Simulation summary

Compound	Symmetry	System	Theory	Remark	Result
rhombohedral CaSi2 (calcium disilicide)	R-3m	Si monovacancy, multiplicity 6, site-symmetry group 3m, ground-state configuration from the search	PBEsol + dilute-defect thermodynamics with r2SCAN vibrations	the same calculation in r2SCAN missed its lab check on diffusion in compounds	log10 of the equilibrium concentration per lattice site at 400 °C (stoichiometric crystal) -7.2; log10 of the equilibrium concentration per lattice site at 400 °C (0.2 at.% excess Ca) -2.2; log10 of the equilibrium concentration per lattice site at 400 °C (0.2 at.% excess Si) -9.0
monoclinic HfZrO4 (HZO)	Pc	H interstitial defect neighboring a H interstitial defect, atomically ordered alloy, global-minimum geometry for each charge state q	DFT (r2SCAN)	the pair may not be bound; not checked against measurements	transition level above valence band (+2/0) 2.96 eV; pressure coefficient of the transition level's height above the valence band (+2/0) 4 meV/GPa; pressure coefficient of the transition level's depth below the conduction band (+2/0) 9 meV/GPa
amorphous InGaZnO_x (In/Ga/Zn molar ratio 2/1/1)	-	O atom (bonded to 2 In, 1 Ga and 1 Zn; 3.22 Å from the defect) at interstitial H (charge -1; as H on metal; nearest metals Zn at 1.7 Å, In at 2.0 Å, Ga at 2.7 Å, In at 3.2 Å and In at 3.3 Å)	DFT (r2SCAN)	such values missed their lab check; a learned potential made the glass; usually not the lowest form at this charge	quadrupole coupling C_Q of ¹⁷O -3.85 MHz; field-gradient asymmetry η 0.27
cleavage of the Ge–Si bond by aqueous OH⁻ in the GeH(OH)2-SiH3 cluster model of SiGe	-	plus 3 explicit H2O, etchant conc. 1 M, proceeding associatively	ωB97M-V/SMD//B3LYP-D4	this method missed its lab check; the change with temperature is unreliable; ωB97M-V's barriers for Ge and SiGe are far above those from measured etch rates	Gibbs energy barrier at 80 °C (largest rise from the reactants or any minimum reached first) 89.8 kJ/mol; log10 of the Eyring rate per bond in s⁻¹ (80 °C, 1 mol/L of etchant) -0.4
zinc blende GaN with substitutional O on 6.25% of anions, charge-compensated by cation vacancies on 2.08% of the cation sublattice	-	Ga47N45O3 supercell, zero stress	DFT (PBEsol)	not checked against measurements	lattice constant a 4.496 Å
amorphous InGaZnO4 with a low mass density of 5.53 g cm⁻³	-	In atom (bonded to 4 O; to 5 O without the defect; 2.30 Å from the defect) at an O vacancy holding one H (charge +1; as H on metal; the missing O was bonded to 1 In, 1 Ga and 1 Zn; nearest metals Ga at 1.7 Å, Zn at 2.0 Å, In at 2.3 Å, Ga at 2.8 Å and Ga at 3.3 Å)	HSE06 on r2SCAN geometries	such values missed their lab check, which had only other elements; a learned potential made the glass; includes a lasting rearrangement of the glass	quadrupole coupling C_Q of ¹¹⁵In 309 MHz
amorphous In-Ga-Zn oxide (In:Ga:Zn = 1:1:4)	-	H atom (of a hydroxyl; nearest O at 0.969 and 2.36 Å; its O has Zn at 1.99 Å (which has 4 O), Zn at 2.03 Å (5 O)) at interstitial H (charge -1; as a hydroxyl; nearest metals Zn at 2.4 Å, Zn at 2.4 Å, Ga at 3.1 Å, In at 3.4 Å and Ga at 3.4 Å)	DFT (r2SCAN)	such values missed their lab check, which had only other elements; a learned potential made the glass; metals trap two of the electrons, and in HSE06 such forms are almost never as stable as charge +1	quadrupole coupling C_Q of ²H 0.293 MHz; field-gradient asymmetry η 0.07
TiO2 (anatase, 8 f.u. cell, 1 Ce in place of Ti)	-	stress-free, space group Cmm2, the ideal anatase cell's axes a ≤ b, single domain at 0 K and fixed strain	r2SCAN+rVV10 with PBEsol's Born charges and ε∞	this method missed its lab check; a very soft mode makes the permittivity uncertain along one axis; functionals give different space groups; the cell is polar, so this may be a frozen ferroelectric's response	lowest principal static permittivity 25.2; middle principal static permittivity 111; highest principal static permittivity 228
Be-doped wurtzite Al0.67Sc0.33N with 18.8% cation substitution and compensating N vacancies on 6.25% of N sites	-	no applied stress, one SQS realization with cell contents Al23Sc16Be9N45	r2SCAN+rVV10	-	density 3.163 g/cm³; effective polar phonon frequency (perpendicular to c) 593 cm-1; effective polar phonon frequency (along c) 428 cm-1
amorphous SiO2 with 4.1 OH per nm²	-	etch step (*O)SiF3 + HF(g) → *OH + SiF4(g) (HF breaking the last Si-O back bond; once the site has reacted with 2 HF), at a site where one Si atom starts bonded to F at 1.56, F at 1.57, F at 1.57, O at 1.60 Å, 1.45 nm² cell	r2SCAN+rVV10	one patch of a glass that a learned potential made; one site of one small amorphous model; the surface is metastable, as it has a lower form	Bader charge of the reacting Si atom at the transition state 3.39 e; Bader charge of the reacting O atom at the transition state -1.60 e; Bader charge of the reacting F atom at the transition state -0.79 e; Bader charge of the reacting H atom at the transition state 0.69 e
silicon-I	-	Zn at a substitutional site, neutral defect with 2 unpaired electrons, concentration 1 × 10²⁰ cm⁻³	PBEsol (partly with r2SCAN force constants) + T-matrix and Boltzmann transport	the same calculation in r2SCAN missed its lab check; leaves out scattering by the defect's spin or reorientation; rough, as its electronic state depends on the k-points	mean phonon-defect scattering rate from the force-constant change alone (1 THz) 0.39 ns⁻¹; mean phonon-defect scattering rate from the force-constant change alone (1.5 THz) 2.2 ns⁻¹; mean phonon-defect scattering rate from the force-constant change alone (2 THz) 8.8 ns⁻¹; mean phonon-defect scattering rate from the force-constant change alone (3 THz) 130 ns⁻¹; mean phonon-defect scattering rate from the force-constant change alone (4 THz) 110 ns⁻¹; mean phonon-defect scattering rate from the force-constant change alone (6 THz) 93 ns⁻¹
the reaction Al(CH3CH(CH3)O)(N(CH3)2)* → Al(N(CH3)2)* + CH3CH(CH3)O* on Al-terminated γ-TiAl(110)	-	-	optB88-vdW//rev-vdW-DF2	this method puts whole depositions too far uphill	reaction energy (each species adsorbed separately) 0.55 eV
thermal ALD growth of Mo on the Mo(110) surface by alternating (C5H5)2MoH2 and O3 pulses	-	doses: 10 Pa for 2 s then 100 Pa for 10 s, with 5 s purges	a mean-field microkinetic model on RPBE//rev-vdW-DF2 (worse than guessing on published processes)	this model missed its lab check; the model has no sink for the precursor's carbon, so any that stays limits growth; saturation is unsure, as dense layers rebuild the surface	lowest temperature of the ALD window (scanned from 50 to 400 °C) 300 °C
AuCu3-type lanthanum tristannide	-	-	DFT (PBEsol)	not checked against measurements; the lattice has imaginary phonons at 295 K in one or more functionals	squared Drude plasma energy 50.2 eV²
gaseous Fe(CO)2	-	name: dicarbonyliron	ωB97M-V//ωB97X-D3(BJ)	not checked against measurements; the double hybrid and the other functionals disagree; a ground state's spin is unsure; spin-contaminated	adiabatic electron affinity 0.87 eV; anion vertical detachment energy 1.02 eV
Si–O bond cleavage in Si(OH)2F-OSi(OH)3 (SiO2 cluster model) by HF2⁻ and NH4⁺ in aqueous solution	-	explicit solvation by 3 extra waters, 1 molar etchant in preassociated form, associative channel	ωB97M-V/C-PCM//B3LYP-D4	this method missed its lab check	Gibbs energy of the reactant complex relative to the separated reactants (25 °C) 12.4 kJ/mol; Gibbs energy of the first transition state relative to the separated reactants (Si-F forms, 25 °C) 33.8 kJ/mol; Gibbs energy of the first intermediate relative to the separated reactants (adduct, 25 °C) 19.2 kJ/mol; Gibbs energy of the second intermediate relative to the separated reactants (adduct, 25 °C) 39.1 kJ/mol; Gibbs energy of the third transition state relative to the separated reactants (Si-O breaks, 25 °C) 41.1 kJ/mol; Gibbs energy of the product complex relative to the separated reactants (25 °C) -10.5 kJ/mol